{"formula": "BiScH6", "sg": "Fm-3m", "xc": "PET-OMAD-S (machine-learned potential)", "formation energy [eV atom⁻¹]": 0.25}
{"formula": "WSeTe", "sg": "P-6m2", "case": "P-6m2 ordering, 7% unlike pairs", "xc": "MACE-MPA-0 (machine-learned potential)", "remark": "doubtful: it includes the strain energy of another functional's geometry", "formation energy [eV atom⁻¹]": -0.31}
{"formula": "HfTi4NbC6", "sg": "P3m1", "xc": "optB88-vdW", "formation energy [eV atom⁻¹]": -0.99}
{"formula": "Ag9InSnBi", "sg": "P3m1", "xc": "DFT (PBE)", "formation energy [eV atom⁻¹]": 0.01}
{"formula": "In4NPSb2", "sg": "R3m", "xc": "MACE-MPA-0 (machine-learned potential)", "formation energy [eV atom⁻¹]": 0.12}
{"formula": "ordered Ge0.1Si0.9", "sg": "R3m", "xc": "DFT-LDA", "formation energy [eV atom⁻¹]": 0.01}
{"formula": "MoAg", "sg": "Cmmm", "xc": "DFT (PBE)", "remark": "doubtful: it includes the strain energy of another functional's geometry", "formation energy [eV atom⁻¹]": 0.51}
{"formula": "Mn3GaN", "sg": "Pm-3m", "xc": "DFT (PBE)", "remark": "doubtful: it includes the strain energy of another functional's geometry", "formation energy [eV atom⁻¹]": -0.24}
{"formula": "HoFe3Tl2", "sg": "P6/mmm", "xc": "DFT (PBE)", "formation energy [eV atom⁻¹]": 0.28}
{"formula": "Cs2CdPbCl6", "sg": "Fm-3m", "xc": "DFT (PBEsol)", "formation energy [eV atom⁻¹]": -1.54}
{"formula": "Ba2PbSnO6", "sg": "P4/mmm", "xc": "DFT (PBE)", "remark": "doubtful: it includes the strain energy of another functional's geometry", "formation energy [eV atom⁻¹]": -1.81}
{"formula": "Sn2GeTe4Se2", "case": "2D sheet", "xc": "DFT-LDA", "remark": "doubtful: it includes the strain energy of another functional's geometry", "formation energy [eV atom⁻¹]": -0.02}